Calculated properties

| Formula | System | Theory | Remark | gas-phase electronic energy component of the Gibbs free energy of activation at 25 °C [kJ mol⁻¹] | Continuum solvation term of the activation Gibbs energy ΔG‡ at 25 °C [kJ mol⁻¹] | Zero-point vibrational energy (ZPVE) contribution to the Gibbs energy of activation at 25 °C [kJ mol⁻¹] | Thermal enthalpy term in the activation free energy at 25 °C [kJ mol⁻¹] | Entropic contribution (−TΔS‡) to the Gibbs free energy of activation at 25 °C [kJ mol⁻¹] |
|---|---|---|---|---|---|---|---|---|
| Si–Ge oxidation by H2O2(aq) in SiGe modeled as the SiH(GeH3)(OH)-GeH3 cluster | 3 further explicit waters, etchant at 1 mol/L, multistep oxidation | ωB97M-V/SMD//B3LYP-D4 | this method missed its lab check; ωB97M-V's barriers for Ge and SiGe are far above those from measured etch rates | -25.6 | 62.3 | 0.9 | -0.9 | 54.9 |
| aqueous Si-Ge scission with F⁻ as the etching species (SiH(GeH3)F-GeH3 cluster for SiGe) | 3 further explicit waters, etchant at 1 mol/L, associative path | ωB97M-V/SMD//B3LYP-D4 | this method missed its lab check; ωB97M-V's barriers for Ge and SiGe are far above those from measured etch rates | -91.5 | 69.2 | 3.9 | 0.7 | 54.4 |